Simulation summary

formula  system  functional  remark  result
a-Ga-Zn-O (cation ratio Ga:Zn = 1:1)  O atom (bonded to 2 Ga and 1 Zn; 3.11 Å from the defect) at an O vacancy (charge +2; the missing O was bonded to 2 Ga and 1 Zn; nearest metals Ga at 3.0 Å, Zn at 3.0 Å, Ga at 3.0 Å, Ga at 3.0 Å and Ga at 3.7 Å)  DFT-r2SCAN  such values missed their lab check; a learned potential made the glass; includes a lasting rearrangement of the glass  oxygen-17 quadrupolar coupling C_Q 5.05 MHz; electric-field-gradient (EFG) asymmetry η 0.18
yttrium aluminum garnet (YAG)  sodium-for-yttrium substitution (Na_Y), atoms exchanged with reservoirs of the pure elements  DFT-HSE06  a hybrid suits this metal reservoir poorly; not checked against measurements  charge-state +2 formation energy (E_F at the VB maximum) 9.33 eV; charge-state +1 formation energy (E_F at the VB maximum) 9.68 eV; charge-state 0 formation energy (E_F at the VB maximum) 10.44 eV